Calculated properties

When a neutral Cr-on-Co antisite in CrMn2Co [P4/mmm] (32-atom cell) is calculated with r2SCAN meta-GGA (remark: doubtful), the largest shift of a host atom is 0.089 Å.
We ran r2SCAN+rVV10 on a neutral Li interstitial in MoTiTe4 [P-6m2] (24-atom cell) and found that its largest shift of a host atom is 0.097 Å.
We ran r2SCAN meta-GGA on a neutral interstitial O atom (O_i) in Pt4CuAl7 [R3m] (cell size N_atoms = 48) and found that its largest shift of a host atom is 0.518 Å.
When a neutral Br interstitial in Ca2HgBr6 [C2/m] (27-atom cell) is calculated with r2SCAN+D3(BJ), the largest shift of a host atom is 1.422 Å.
When neutral interstitial F (F_i) in LiRuF6 [P312] (cell size N_atoms = 24) is calculated with r2SCAN meta-GGA, the largest shift of a host atom is 0.854 Å.
When a neutral interstitial O atom (O_i) in ZnGeN2 [I-42d] (cell size N_atoms = 32) is calculated with DFT (PBEsol), the largest shift of a host atom is 0.562 Å.
When a neutral interstitial H atom (H_i) in ZrVSi2O7 [C2] (cell size N_atoms = 33) is calculated with r2SCAN meta-GGA, the largest shift of a host atom is 0.445 Å.
When neutral interstitial Ga (Ga_i) in Ca2ZnGa6 [C2/m] (cell size N_atoms = 36) is calculated with r2SCAN meta-GGA, the largest shift of a host atom is 1.155 Å.
We ran r2SCAN meta-GGA on a neutral interstitial H atom (H_i) in Sc5Ir3 [P6_3/mcm] (cell size N_atoms = 32) and found that its largest shift of a host atom is 0.112 Å.
We ran r2SCAN+D3(BJ) on neutral interstitial F (F_i) in VB2F8 [C2/m] (cell size N_atoms = 33) and found that its largest shift of a host atom is 1.130 Å.
When neutral interstitial Se (Se_i) in Y4AsSe3 [Cmmm] (cell size N_atoms = 32) is calculated with r2SCAN meta-GGA, the largest shift of a host atom is 0.521 Å.